Simulation summary

[r2SCAN+rVV10] N_S in free-standing monolayer GaS (remark: such values missed their lab check): (+/0) thermodynamic transition level above the valence band edge = -0.04 eV, (+/0) thermodynamic transition level below the conduction band edge = 2.85 eV, absolute (+1/0) transition level (vacuum level = 0) = -6.54 eV, (0/−) thermodynamic transition level above the valence band edge = 1.23 eV, (0/−) thermodynamic transition level below the conduction band edge = 1.58 eV, absolute (0/-1) transition level (vacuum level = 0) = -5.27 eV
[DD-RSH-CAM] C-type Y2O3, B_O center (remark: the host's gap may be too wide): (4+/3+) thermodynamic transition level above the valence band edge = 4.32 eV, (4+/3+) thermodynamic transition level below the conduction band edge = 2.76 eV, (3+/2+) thermodynamic transition level above the valence band edge = 4.61 eV, (3+/2+) thermodynamic transition level below the conduction band edge = 2.47 eV, (2+/0) thermodynamic transition level above the valence band edge = 5.45 eV, (2+/0) thermodynamic transition level below the conduction band edge = 1.63 eV
[DD-RSH-CAM] 3R-MoS2 (#160), H_i center (remark: a lower state may be missing; a charge may not be stable; not checked against measurements): (+/0) thermodynamic transition level above the valence band edge = 0.91 eV, (+/0) thermodynamic transition level below the conduction band edge = 0.47 eV, (0/−) thermodynamic transition level above the valence band edge = 1.12 eV, (0/−) thermodynamic transition level below the conduction band edge = 0.27 eV
[r2SCAN+rVV10] P on Se's site in free-standing monolayer SnSe (puckered) (remark: depends on the cell's size; the carrier is lower when delocalised; such values missed their lab check): (+/0) thermodynamic transition level above the valence band edge = -0.12 eV, (+/0) thermodynamic transition level below the conduction band edge = 1.51 eV, absolute (+1/0) transition level (vacuum level = 0) = -4.77 eV
[DD-RSH-CAM + a hydrogenic model with r2SCAN's band mass] bixbyite In2O3 (#206), Ru_i center (remark: a lower state may be missing; less sure for a partly filled d or f shell; the host's gap may be too wide; this method missed its lab check): (2+/+) thermodynamic transition level above the valence band edge = 3.58 eV, (2+/+) thermodynamic transition level below the conduction band edge = 0.10 eV, (+/0) thermodynamic transition level above the valence band edge = 3.65 eV, (+/0) thermodynamic transition level below the conduction band edge = 0.03 eV
[dielectric-dependent range-separated hybrid r2SCAN] Ge on Sn's site in free-standing monolayer SnO (remark: one charge is never the lowest in HSE06 (negative U); an unsure charge correction; such values missed their lab check): (2+/+) thermodynamic transition level above the valence band edge = 1.49 eV, (2+/+) thermodynamic transition level below the conduction band edge = 4.13 eV, absolute (+2/+1) transition level (vacuum level = 0) = -5.57 eV
[HISS] beta-Si3N4, Ag_Si center, total magnetization (μB): 2 for q = -1, 1 for q = -2 (remark: this method missed its lab check): (−/2−) thermodynamic transition level above the valence band edge = 2.21 eV, (−/2−) thermodynamic transition level below the conduction band edge = 4.42 eV
[G0W0 from r2SCAN + r2SCAN+rVV10 relaxation energies] In4AsP3 (#215), C_i center, alloy with an ordered atomic arrangement (remark: a charge may not be stable; a lower state may be missing; not converged with the cell's size; not checked against measurements): (2+/+) thermodynamic transition level above the valence band edge = 0.37 eV
[r²SCAN] α-quartz SiO2 (#154), V_O-P_Si associate, ground-state configuration in each charge state (remark: not checked against measurements): (0/−) thermodynamic transition level above the valence band edge = 5.24 eV
[HSE] ZnInGaO4 (#160), Na_In center (remark: a charge may not be stable; the host's gap may be too narrow): (0/−) thermodynamic transition level above the valence band edge = 0.79 eV, (0/−) thermodynamic transition level below the conduction band edge = 2.27 eV, (−/2−) thermodynamic transition level above the valence band edge = 0.97 eV, (−/2−) thermodynamic transition level below the conduction band edge = 2.09 eV
[DD-RSH-CAM] sapphire (Al2O3), As_O center (remark: an unsure finite-size correction; the host's gap may be too wide; this method missed its lab check): (5+/3+) thermodynamic transition level above the valence band edge = 3.83 eV, (5+/3+) thermodynamic transition level below the conduction band edge = 6.15 eV
[G0W0 from r2SCAN + r2SCAN relaxation energies] cubic Dy2O3, Mo_i center (remark: a lower state may be missing; less sure for a partly filled d or f shell; an unsure finite-size correction; the host's gap may be too narrow; not converged with the cell's size; not checked against measurements): (6+/5+) thermodynamic transition level above the valence band edge = 0.89 eV